Computed values

reaction Ru(CH3)Cp(CO)2* → Ru(CH2)Cp(CO)2* + H* on Ru(0001) precovered with 1.9 (Cp) per nm², A = 1.59 nm² by harmonic transition-state theory on optB88-vdW//rev-vdW-DF2 (remark: the same calculation in rev-vdW-DF2 missed its lab check on clean surfaces' barriers; may be too fast, as any rise to the separated fragments isn't counted) -> 200 °C forward rate constant, log10(k/s⁻¹) 7.0, 300 °C forward rate constant, log10(k/s⁻¹) 8.0, 400 °C forward rate constant, log10(k/s⁻¹) 8.7, log10 γ (reaction probability per gas-phase collision with the surface, no blocking by the layer, 300 °C) 0.0